InAlP2(001)–Ta interface by r2SCAN -> γ_int 0.157 J m⁻²
GaAs(110)–Ag interface by r2SCAN -> γ_int 0.904 J m⁻²
LaSi on BP(001) by r2SCAN -> γ_int 0.363 J m⁻²
Ge(100)–V3Ge interface by r2SCAN -> γ_int 1.04 J m⁻²